O monovacancy close to the am-Al₂O₃/beta-Ga₂O₃(2̄01) heterointerface, layer: amorphous Al₂O₃, distance from interface 1: 3.1 Å, bonded atoms: 3 Al
functional: DFT-HSE06
remark: one site in one model; one charge is only metastable; this method missed its lab check
(+1/0) defect level above EV of β-Ga₂O₃: 4.30 eV
transition level below conduction band of β-Ga2O3 (+1/0): -0.10 eV
+1/0 CTL referenced to the VBM of amorphous Al₂O₃: 3.62 eV
thermodynamic transition level (+1/0), energy below the conduction band minimum of amorphous Al₂O₃: 1.82 eV

O monovacancy close to the am-SiO₂/beta-Ga₂O₃(2̄01) heterointerface, site 1.0 Å inside β-Ga₂O₃, measured from interface 1, coordinated by 3 Ga
functional: DFT-HSE06
remark: one site in one model; a metastable level; this method missed its lab check
(+2/+1) defect level above EV of β-Ga₂O₃: 2.64 eV
transition level below conduction band of β-Ga2O3 (+2/+1): 1.56 eV
+2/+1 CTL referenced to the VBM of amorphous SiO₂: 3.49 eV
thermodynamic transition level (+2/+1), energy below the conduction band minimum of amorphous SiO₂: 3.98 eV
(+1/0) defect level above EV of β-Ga₂O₃: 2.27 eV
transition level below conduction band of β-Ga2O3 (+1/0): 1.93 eV